formula, symmetry, case, theory, remark, result
Cu2MnHfS4, I-42m, -, HSE, doubtful, hole mass (harmonic mean over directions) 1.460 m_e
BeCd5S6, P3m1, -, r²SCAN, -, volume 23.7 Å³ per atom
FeBa2H6, Fm-3m, -, PET-OMat-S (machine-learned potential), -, lowest optical phonon at the zone centre (negative if imaginary) 99.16 cm⁻¹
Zr4GaB, P4/mcc, at 2.5 GPa, PET-OMat-S (machine-learned potential), -, volume 18.1 Å³ per atom
MnAs2Se2, P-3m1, -, rMS-RPBEl, doubtful: it includes the strain energy of another functional's geometry, formation energy -0.04 eV per atom
Ti2CrSiC4, P3m1, -, GGA-PBEsol, -, formation energy 0.05 eV per atom
Mo2S2SeTe, -, atomically thin sheet, DFT-LDA, doubtful, ionization energy 5.74 eV
CaCuFeGe2, I-4m2, +2.4% biaxial strain in the (001) plane, r²SCAN, not the ground state, magnetic moment 0.55 μB per atom
TiZrO4, Pmmm, +2.4% uniaxial strain along [010], r²SCAN, -, volume 11.9 Å³ per atom
Au2Pd6Re, C2/m, +1% biaxial strain in the (010) plane, GGA-PBEsol, -, reflectance at 589 nm 69.22 %; refractive index at 589 nm 2.832; extinction coefficient at 589 nm 4.702; refractive index at 193 nm 1.124; extinction coefficient at 193 nm 1.650
CrCu2SiSe4, Pmn2_1, +2.4% biaxial strain in the (100) plane, HSE, -, largest spin moment on one atom 3.696 μB
Al3TaTi2, Cmmm, -1.2% uniaxial strain along [100], PET-MAD-S 1.6 (machine-learned potential), -, "energy relative to the unstrained cell 0.546 meV/atom; uniaxial stress, positive in tension -0.853 GPa"